Calculated properties

harmonic transition-state theory on rev-vdW-DF2 gives the surface reaction MoOCl<sub>4</sub>* + B* ⟶ MoOCl<sub>3</sub>* + BCl* on the Mo(321) slab (remark: this method missed its lab check on barriers; a much lower path may exist; only an estimate, as no saddle converged; further bonds break past the saddle) a log10 of the forward rate constant in site⁻¹ s⁻¹ at 200 °C and unit coverages of -5.2, a log10 of the forward rate constant in site⁻¹ s⁻¹ at 300 °C and unit coverages of -2.1, a log10 of the forward rate constant in site⁻¹ s⁻¹ at 400 °C and unit coverages of 0.1 and a 300 °C reverse rate constant per site at unit coverages, log10(k/s⁻¹) of -10.1. LAK on r²SCAN geometries predicts that a Ga atom (bonded to 4 O; 3.71 Å from the defect) at an O vacancy (charge +2; the missing O was bonded to 2 In and 2 Zn; nearest metals In at 2.2 Å, Zn at 2.2 Å, Zn at 2.2 Å, In at 2.3 Å and Zn at 3.6 Å) in In-Ga-Zn oxide (amorphous, 5:1:6 metal atomic ratio) (remark: such values missed their lab check; a learned potential made the glass; includes a lasting rearrangement of the glass) has a ⁷¹Ga quadrupole coupling constant (C_Q) of 34.0 MHz. DFT-HSE06 predicts that polar orthorhombic (Pca21) ZrO2 with Sb on 12.5% of the cation sites and compensating vacancies on 3.12% of the O sites (stress-free, one quasi-random Zr28Sb4O62 cell, single domain, axis 1 the long one and 3 along the polarization as counted from fluorite) (remark: not checked against measurements) has an elastic tensor component C<sub>11</sub> of 222 GPa, an elastic tensor component C<sub>22</sub> of 304 GPa, an elastic tensor component C<sub>33</sub> of 295 GPa, an elastic tensor component C<sub>23</sub> of 89 GPa, an elastic tensor component C<sub>13</sub> of 69 GPa and an elastic tensor component C<sub>12</sub> of 103 GPa. r²SCAN+rVV10 predicts that non-defect Si-O bond near the interface of a-InGaZnO<sub>4</sub> covered by a-SiO<sub>2</sub> (0.1 Å into the amorphous InGaZnO4 from interface 2, total charge 0, reaction: Si-O + HF → Si-F + H-O) (remark: one path at one site in one model; may include a change elsewhere in the stack; not checked against measurements) has a forward reaction barrier of 1.46 eV, an energy of the transition state relative to the final state of 1.22 eV and a ΔE = E<sub>final</sub> − E<sub>initial</sub> of 0.24 eV. PBE0-D3(BJ)//ωB97X-D3(BJ) predicts that the homogeneous gas-phase silylation step GeCl<sub>4</sub> + SiH<sub>2</sub>Cl<sub>2</sub> → GeCl<sub>3</sub>SiHCl<sub>2</sub> + HCl (remark: not checked against measurements) has an activation enthalpy ΔH‡ at 298 K for the singlet pathway from isolated reactants of 225.6 kJ mol⁻¹. rev-vdW-DF2 gives the reaction SiO* → O* + Si* on Ni-terminated δ-Ni2Si(100) (axes b < a < c) (remark: not checked against measurements; the surface itself rearranges) an energy of reaction with all species adsorbed separately of 0.23 eV. LC-ωPBE-D3(BJ)/SMD//B3LYP-D4 gives the reaction H<sub>2</sub>O + SiF(OH)<sub>2</sub>(NHSiH<sub>3</sub>) → SiH<sub>3</sub>(NH<sub>2</sub>) + SiF(OH)<sub>3</sub> in aqueous solution (undissociated molecules at 1 mol/L in pure water, no explicit solvent) (remark: checked against only a few measurements) a free-energy change ΔG from reactants to products at 25 °C of -32.1 kJ mol⁻¹. ωB97X-D3(BJ) predicts that gaseous PbMe2⁻ (doublet, anion of: dimethyllead) has a lead–carbon distance (centre to ligand) of 2.333 Å and a bond angle ∠(C–Pb–C) of 90 deg. ωB97M-V/SMD//B3LYP-D4 gives the aqueous reaction of [B(OH)F<sub>2</sub>-F]⁻ with H2O, aided by HF, that breaks the B–F bond (3 further explicit waters, etchant at 1 mol/L, dissociative path) (remark: this method missed its lab check; the change with temperature is unreliable; rough, as its top isn't a saddle) an effective activation Gibbs energy at 80 °C (maximum rise above the lowest preceding minimum, reactants included) of 93.3 kJ mol⁻¹ and a lg(k/s⁻¹) per bond from Eyring theory at 80 °C and c(etchant) = 1 mol/L of -0.9. ωB97M-V//ωB97X-D3(BJ) predicts that gaseous WO2I2 (name: diiododioxotungsten) (remark: not checked against measurements; probably a little low, as the bonds to iodine come out too short) has an EA (vertical) of 2.18 eV and an anion vertical detachment energy of 3.04 eV. rev-vdW-DF2//PBE0-D3(BJ) predicts that the gas-phase reaction Si(CH3)3(OC(CH3)(CHC(CH3)(O))) → Si(CH3)3(OC(CH2)(CHC(CH3)(O))) + H (remark: not checked against measurements) has an enthalpy of reaction at 298 K of 366.0 kJ mol⁻¹. LAK on r²SCAN geometries predicts that an O atom (bonded to 2 Ga and 1 Zn; 3.30 Å from the defect) at interstitial H (charge +1; as a hydroxyl; nearest metals Ga at 2.3 Å, Zn at 2.4 Å, Ga at 2.5 Å, Zn at 2.7 Å and Ga at 2.9 Å) in In-Ga-Zn oxide (amorphous, 1:2:1 metal atomic ratio) (remark: such values missed their lab check; a learned potential made the glass) has a ¹⁷O quadrupolar coupling constant C_Q of 5.18 MHz. HSE06 (partly with r²SCAN force constants) + T-matrix and Boltzmann transport predicts that the In vacancy in indium nitride (charge -3, no free-carrier scattering, 1e20 defects/cm³, 300 K, relaxation-time approximation) (remark: the same calculation in r2SCAN missed its lab check on dopants that give free carriers; the defect's scattering is probably a little low; a lower structure may have been missed; this charge state may not be the stable one) has a frequency up to which the spectral thermal conductivity integrates to 50% of κ<sub>lat</sub> of 1.3 THz and a phonon mean free path (MFP) at which cumulative κ reaches 50% of the total of 460 nm. r²SCAN+rVV10//rev-vdW-DF2 gives loss of one H atom from adsorbed PH<sub>3</sub> to the surface, forming PH<sub>2</sub>* and H*, on Si-terminated NiSi<sub>2</sub>(111) (remark: not checked against measurements) an energy of reaction with all species adsorbed separately of -0.74 eV. transition-state theory on r²SCAN+rVV10 gives the reaction [C2H5O]* + MoCl5 → Cl* + [C2H5O]MoCl4 at a full inhibitor layer of ethanol (bound by EtOH + OH* → C2H5O* + H2O; 3.4 per nm²), less one molecule per cell, on amorphous MoO3 with 4.1 OH per nm² (a model of molybdenum's native oxide) (1.46 nm² cell, gas at 10 Pa) (remark: not checked against measurements; in the adsorbed product the ligand only bridges to the surface; one patch of a glass that a learned potential made; with estimated vibrations) a log10 of the net turnover frequency in s⁻¹ at 250 °C, neglecting competing reactions of 3.8, a log10 of the net turnover frequency in s⁻¹ at 400 °C, neglecting competing reactions of 3.3 and a log10 of the net turnover frequency in s⁻¹ at 550 °C, neglecting competing reactions of 2.5. CCSD(T)//ωB97X-D3(BJ) predicts that the gas-phase ion-pair formation e⁻ + Bi(NH2) → Bi⁺ + NH2⁻ + e⁻ (remark: not checked against measurements; an atom's spin-orbit lowering may be too small) has a thermochemical threshold at 0 K of 8.51 eV. harmonic transition-state theory on rev-vdW-DF2 gives the reaction RuO(acac)* → RuO* + acac* on Ru(0001) (acac: acetylacetonate) (remark: this method missed its lab check on barriers; close to its periodic image, so may depend on the cell's size; the barrier may be too low, as DFT didn't follow the whole path) a decadic logarithm of the forward rate coefficient in s⁻¹ at 200 °C of 5.3, a decadic logarithm of the forward rate coefficient in s⁻¹ at 300 °C of 6.7, a decadic logarithm of the forward rate coefficient in s⁻¹ at 400 °C of 7.6 and a 300 °C reverse rate constant per site at unit coverages, log10(k/s⁻¹) of 6.8. PBEsol on HSE06 geometries gives a Ga<sub>As</sub> center in gallium arsenide (charge -1, spin 1/2, about C3v symmetry, nucleus: As with 4 Ga at 2.45 to 2.46 Å, 4.1 Å from the atom with the most spin, mean of 3 alike) a C<sub>Q</sub>(⁷⁵As) of 15.1 MHz and a Voronoi atomic spin population ρ of 0.042 electrons. r²SCAN+rVV10 predicts that polar Pca2₁ orthorhombic HfO<sub>2</sub> (clamped to the polar phase's (111) plane at -3% biaxial strain, in its own lowest orientation) has an effective coordination number (ECN) of Hf of 6.8, an average bond length l<sub>av</sub> of Hf of 2.109 Å, an effective coordination number (ECN) of O of 3.4 and an average bond length l<sub>av</sub> of O of 2.108 Å. PBE0-D3(BJ) predicts that gaseous ZrMe(NMe2)3 has a magnitude of the dipole moment of 1.52 D, an orbital energy of the HOMO of -6.00 eV, a theoretical E<sub>gap</sub> (HOMO-LUMO) of 5.67 eV, a ZPE of 729.2 kJ mol⁻¹, an entropy at 298 K and standard pressure of 570 J/(mol K) and a strongest infrared absorption peak, harmonic wavenumber of 2968 cm^-1. rev-vdW-DF2 predicts that Al(CH3CH(CH2)CH3)Cl2 adsorbed on Al/Ni-terminated NiAl(110) has a zero-point energy change on adsorption (ΔZPE) of -0.02 eV, an adsorbate net charge from Bader charge analysis of -0.29 e, an adsorption-induced work function change at a coverage of one adsorbate per 0.94 nm² of -0.04 eV and a highest-frequency harmonic mode of the adsorbate of 2989 cm^-1. DD-PBE0 on HSE06 geometries gives the O<sub>C</sub>–B<sub>Si</sub> pair in 4H-silicon carbide (4H polytype, charge 0, spin 1/2, on the hexagonal site of C and the quasi-cubic site of Si, about Cs symmetry) a total boron spin population of 0.25 electrons, a total carbon spin population of 0.21 electrons, a total oxygen spin population of 0.03 electrons and a total silicon spin population of 0.51 electrons. RPBE//r²SCAN+rVV10 predicts that the etch step (*Si)SiF3 + F2(g) → *SiF + SiF4(g) (F2 breaking the last Si-Si back bond; once the site has reacted with 2 F2) on Si(111) with every top Si atom bearing a single F (1.15 nm² cell) (remark: not checked against measurements; an adsorbed atom starts beneath the surface; other bonds change too) has an energy change from the separated reactants to the products as adsorbed, desorption not included of -6.70 eV. transition-state theory on HSE06-D3(BJ)//r²SCAN+rVV10 gives the reaction SiH3CH3(g) → SiH2CH3* + H* (dissociative adsorption; SiH2CH3 goes to the P atom and H to the Si atom) at the two atoms of one dimer (bare Si and bare P) on clean Si(001)-(2×1) (2.36 nm² cell) (remark: r2SCAN+rVV10 missed its lab check on barriers; its electronic state is in doubt) a decadic logarithm of the rate per available site in 1/s, from the gas phase over the barrier, at 1 Torr and 400 °C of 1.7, a decadic logarithm of the rate per available site in 1/s, from the gas phase over the barrier, at 1 Torr and 600 °C of 1.7, a decadic logarithm of the rate per available site in 1/s, from the gas phase over the barrier, at 1 Torr and 800 °C of 1.8, a decadic logarithm of the rate per available site in 1/s, from the gas phase over the barrier, at 1 Torr and 1000 °C of 1.8, a log10(k/s⁻¹) from the adsorbed state at 400 °C of 10.2 and a log10(k/s⁻¹) from the adsorbed state at 600 °C of 10.6.